With RPBE, we obtain for the (101) surface plane of monoclinic Rh3Te4 (C2/m, No. 12) a RPBE adsorption energy of O of 2.04 eV, a RPBE Ead(OH) of 1.07 eV and a RPBE ΔΔE_ads (O − OH) of 0.97 eV.
With HSE (33% exact exchange), we obtain for GaN–AlN alloy (2% AlN) doped with Mg to 10^15.2 cm⁻³, grown at 950 °C, anion share 1 and a hydrogen partial pressure of 10^0 bar, with a post-growth anneal at 950 °C (remark: hydrogen from H2 or its compound with the anion, whichever gives it the lower chemical potential) an acceptor ionization energy of 0.470 eV.